Computed values

When GaAl3P2Sb2 (Amm2) (under uniaxial strain of -1% in the [001] direction) is calculated with r²SCAN, the direction-averaged hole mass mh (harmonic mean) is 0.237 m_0, the total energy per atom referenced to zero strain is 0.586 meV/atom and the stress along the uniaxial loading direction (positive for tension) is -0.758 GPa. We ran LDA on CsInTlBi (R3m) (cell parameters taken from CsLiTlBi) (remark: doubtful: the gap is so narrow that the bands may be inverted) and found that its direction-averaged hole mass mh (harmonic mean) is 0.259 m_0.